Computed values

MoCoB [Pnma] by r2SCAN meta-GGA => lowest principal value of ρ<sub>e</sub>-ph at room temperature from the r2SCAN functional 29.56 μΩ cm
Zr<sub>2</sub>Ge [P-62m] by r2SCAN meta-GGA => lowest principal value of ρ<sub>e</sub>-ph at room temperature from the r2SCAN functional 21.17 μΩ cm, resistivity ratio of the least conductive to the most conductive direction at the r2SCAN level 4.67, phonon-limited resistivity at 77 K from the Ziman formula (r2SCAN) 6.38 μΩ cm, temperature coefficient of the phonon-limited resistivity at room temperature in r2SCAN 0.366 % per K, Drude momentum relaxation time at room temperature calculated with r²SCAN 13.8 fs, plasma energy ħω_p (r2SCAN) 2.82 eV
SrNiIn<sub>4</sub> [Cmcm] by r2SCAN meta-GGA => lowest principal value of ρ<sub>e</sub>-ph at room temperature from the r2SCAN functional 11.04 μΩ cm
TiAl3-type TaGa<sub>3</sub> by r2SCAN meta-GGA => lowest principal value of ρ<sub>e</sub>-ph at room temperature from the r2SCAN functional 24.88 μΩ cm, resistivity ratio of the least conductive to the most conductive direction at the r2SCAN level 1.16, phonon-limited resistivity at 77 K from the Ziman formula (r2SCAN) 4.12 μΩ cm, temperature coefficient of the phonon-limited resistivity at room temperature in r2SCAN 0.361 % per K, Drude momentum relaxation time at room temperature calculated with r²SCAN 30.7 fs, plasma energy ħω_p (r2SCAN) 2.47 eV
ScPdGe [P-62m] by r2SCAN meta-GGA => lowest principal value of ρ<sub>e</sub>-ph at room temperature from the r2SCAN functional 31.65 μΩ cm, resistivity ratio of the least conductive to the most conductive direction at the r2SCAN level 2.17, phonon-limited resistivity at 77 K from the Ziman formula (r2SCAN) 8.94 μΩ cm, temperature coefficient of the phonon-limited resistivity at room temperature in r2SCAN 0.354 % per K, Drude momentum relaxation time at room temperature calculated with r²SCAN 7.0 fs, plasma energy ħω_p (r2SCAN) 3.75 eV
Zr<sub>3</sub>NiC [Cmcm] by r2SCAN meta-GGA => lowest principal value of ρ<sub>e</sub>-ph at room temperature from the r2SCAN functional 31.93 μΩ cm
Y<sub>5</sub>ZnTe<sub>4</sub> [I4/m] by r2SCAN meta-GGA => lowest principal value of ρ<sub>e</sub>-ph at room temperature from the r2SCAN functional 47.16 μΩ cm
Th<sub>4</sub>GeAs<sub>3</sub> [Pm-3m] by r2SCAN meta-GGA => lowest principal value of ρ<sub>e</sub>-ph at room temperature from the r2SCAN functional 18.46 μΩ cm
Zr<sub>4</sub>PdGa [I422] by r2SCAN meta-GGA => lowest principal value of ρ<sub>e</sub>-ph at room temperature from the r2SCAN functional 52.77 μΩ cm
ZrNb<sub>2</sub>C<sub>3</sub> [P-3m1] by r2SCAN meta-GGA => lowest principal value of ρ<sub>e</sub>-ph at room temperature from the r2SCAN functional 27.67 μΩ cm, resistivity ratio of the least conductive to the most conductive direction at the r2SCAN level 1.01, phonon-limited resistivity at 77 K from the Ziman formula (r2SCAN) 2.98 μΩ cm, relative temperature coefficient of the electron-phonon resistivity, d(ln ρ)/dT, at room temperature 0.427 % per K, Drude momentum relaxation time at room temperature calculated with r²SCAN 5.8 fs, plasma energy ħω_p (r2SCAN) 5.52 eV
MgCu2-type DyAl<sub>2</sub> by r2SCAN meta-GGA => lowest principal value of ρ<sub>e</sub>-ph at room temperature from the r2SCAN functional 38.56 μΩ cm
CaNd<sub>6</sub>Se<sub>8</sub> [Fm-3m] by r2SCAN meta-GGA => lowest principal value of ρ<sub>e</sub>-ph at room temperature from the r2SCAN functional 31.62 μΩ cm
Nb<sub>4</sub>AlC<sub>3</sub> [P6<sub>3</sub>/mmc] by r2SCAN meta-GGA => lowest principal value of ρ<sub>e</sub>-ph at room temperature from the r2SCAN functional 34.02 μΩ cm
CaCu<sub>2</sub>Al<sub>3</sub> [P6/mmm] by r2SCAN meta-GGA => lowest principal value of ρ<sub>e</sub>-ph at room temperature from the r2SCAN functional 7.24 μΩ cm
LuMg<sub>2</sub> [Fd-3m] by r2SCAN meta-GGA => lowest principal value of ρ<sub>e</sub>-ph at room temperature from the r2SCAN functional 18.20 μΩ cm
YAu<sub>6</sub>Si<sub>2</sub> [P4/mmm] by r2SCAN meta-GGA => lowest principal value of ρ<sub>e</sub>-ph at room temperature from the r2SCAN functional 23.41 μΩ cm, resistivity ratio of the least conductive to the most conductive direction at the r2SCAN level 1.08, phonon-limited resistivity at 77 K from the Ziman formula (r2SCAN) 5.20 μΩ cm, temperature coefficient of the phonon-limited resistivity at room temperature in r2SCAN 0.347 % per K, Drude momentum relaxation time at room temperature calculated with r²SCAN 7.5 fs, plasma energy ħω_p (r2SCAN) 5.23 eV
HoPtGe [Pnma] by r2SCAN meta-GGA => lowest principal value of ρ<sub>e</sub>-ph at room temperature from the r2SCAN functional 23.86 μΩ cm, resistivity ratio of the least conductive to the most conductive direction at the r2SCAN level 1.98, phonon-limited resistivity at 77 K from the Ziman formula (r2SCAN) 6.83 μΩ cm, temperature coefficient of the phonon-limited resistivity at room temperature in r2SCAN 0.347 % per K, Drude momentum relaxation time at room temperature calculated with r²SCAN 8.3 fs, plasma energy ħω_p (r2SCAN) 4.15 eV
Tm<sub>4</sub>HgS<sub>2</sub> [Cmcm] by r2SCAN meta-GGA => lowest principal value of ρ<sub>e</sub>-ph at room temperature from the r2SCAN functional 40.43 μΩ cm
Hf2ZrO [Cc] by r2SCAN meta-GGA => lowest principal value of ρ<sub>e</sub>-ph at room temperature from the r2SCAN functional 33.13 μΩ cm
Sc<sub>4</sub>AsSe<sub>3</sub> [Pm-3m] by r2SCAN meta-GGA => lowest principal value of ρ<sub>e</sub>-ph at room temperature from the r2SCAN functional 30.46 μΩ cm, resistivity ratio of the least conductive to the most conductive direction at the r2SCAN level 1.00, phonon-limited resistivity at 77 K from the Ziman formula (r2SCAN) 4.77 μΩ cm, temperature coefficient of the phonon-limited resistivity at room temperature in r2SCAN 0.360 % per K, Drude momentum relaxation time at room temperature calculated with r²SCAN 6.1 fs, plasma energy ħω_p (r2SCAN) 5.14 eV
α-MoB by r2SCAN meta-GGA => lowest principal value of ρ<sub>e</sub>-ph at room temperature from the r2SCAN functional 12.17 μΩ cm, resistivity ratio of the least conductive to the most conductive direction at the r2SCAN level 1.36, phonon-limited resistivity at 77 K from the Ziman formula (r2SCAN) 1.05 μΩ cm, temperature coefficient of the phonon-limited resistivity at room temperature in r2SCAN 0.431 % per K, Drude momentum relaxation time at room temperature calculated with r²SCAN 11.8 fs, plasma energy ħω_p (r2SCAN) 5.57 eV
Ho2Ir5B4 [Fmmm] by r2SCAN meta-GGA => lowest principal value of ρ<sub>e</sub>-ph at room temperature from the r2SCAN functional 32.09 μΩ cm
BaAg<sub>3</sub>Al<sub>5</sub> [Cmcm] by r2SCAN meta-GGA => lowest principal value of ρ<sub>e</sub>-ph at room temperature from the r2SCAN functional 21.01 μΩ cm
TaV<sub>5</sub>C<sub>4</sub> [C2/m] by r2SCAN meta-GGA => lowest principal value of ρ<sub>e</sub>-ph at room temperature from the r2SCAN functional 45.67 μΩ cm
RhPt<sub>3</sub>Sb<sub>8</sub> [P2/m] by r2SCAN meta-GGA => lowest principal value of ρ<sub>e</sub>-ph at room temperature from the r2SCAN functional 18.83 μΩ cm
HfZrC [Imma] by r2SCAN meta-GGA => lowest principal value of ρ<sub>e</sub>-ph at room temperature from the r2SCAN functional 22.73 μΩ cm, resistivity ratio of the least conductive to the most conductive direction at the r2SCAN level 1.40, phonon-limited resistivity at 77 K from the Ziman formula (r2SCAN) 3.26 μΩ cm, temperature coefficient of the phonon-limited resistivity at room temperature in r2SCAN 0.410 % per K, Drude momentum relaxation time at room temperature calculated with r²SCAN 22.5 fs, plasma energy ħω_p (r2SCAN) 2.88 eV
SrMgIn<sub>3</sub> [I-4m2] by r2SCAN meta-GGA => lowest principal value of ρ<sub>e</sub>-ph at room temperature from the r2SCAN functional 15.58 μΩ cm
ZrCu<sub>4</sub>Si<sub>2</sub> [P4<sub>2</sub>/mnm] by r2SCAN meta-GGA => lowest principal value of ρ<sub>e</sub>-ph at room temperature from the r2SCAN functional 20.50 μΩ cm, resistivity ratio of the least conductive to the most conductive direction at the r2SCAN level 1.06, phonon-limited resistivity at 77 K from the Ziman formula (r2SCAN) 2.79 μΩ cm, temperature coefficient of the phonon-limited resistivity at room temperature in r2SCAN 0.381 % per K, Drude momentum relaxation time at room temperature calculated with r²SCAN 14.3 fs, plasma energy ħω_p (r2SCAN) 4.02 eV
YIn7 [Fm-3m] by r2SCAN meta-GGA => lowest principal value of ρ<sub>e</sub>-ph at room temperature from the r2SCAN functional 25.54 μΩ cm, resistivity ratio of the least conductive to the most conductive direction at the r2SCAN level 1.00, phonon-limited resistivity at 77 K from the Ziman formula (r2SCAN) 5.84 μΩ cm, temperature coefficient of the phonon-limited resistivity at room temperature in r2SCAN 0.339 % per K, Drude momentum relaxation time at room temperature calculated with r²SCAN 4.6 fs, plasma energy ħω_p (r2SCAN) 6.47 eV
Zr<sub>3</sub>InN [Cmcm] by r2SCAN meta-GGA => lowest principal value of ρ<sub>e</sub>-ph at room temperature from the r2SCAN functional 17.06 μΩ cm, resistivity ratio of the least conductive to the most conductive direction at the r2SCAN level 5.38, phonon-limited resistivity at 77 K from the Ziman formula (r2SCAN) 4.67 μΩ cm, temperature coefficient of the phonon-limited resistivity at room temperature in r2SCAN 0.379 % per K, Drude momentum relaxation time at room temperature calculated with r²SCAN 11.6 fs, plasma energy ħω_p (r2SCAN) 3.55 eV
ScZr<sub>2</sub>Bi [Cmcm] by r2SCAN meta-GGA => lowest principal value of ρ<sub>e</sub>-ph at room temperature from the r2SCAN functional 64.85 μΩ cm, resistivity ratio of the least conductive to the most conductive direction at the r2SCAN level 1.85, phonon-limited resistivity at 77 K from the Ziman formula (r2SCAN) 13.67 μΩ cm, temperature coefficient of the phonon-limited resistivity at room temperature in r2SCAN 0.356 % per K, Drude momentum relaxation time at room temperature calculated with r²SCAN 8.8 fs, plasma energy ħω_p (r2SCAN) 2.62 eV
Nd2Mg7 [R-3m] by r2SCAN meta-GGA => lowest principal value of ρ<sub>e</sub>-ph at room temperature from the r2SCAN functional 65.70 μΩ cm